Calculated properties

Crystal	Theory	Remark	Resistance–area product (RA) [fΩ m²]	Average reflection probability R [%]	Ballistic Landauer conductance per unit area [×10¹⁵ S/m²]
(22$\bar{4}$9)[1$\bar{1}$00] symmetric tilt grain boundary of hcp Ru	PBEsol + Landauer transport	the same calculation in r2SCAN missed its lab check	0.694	54.9	0.7916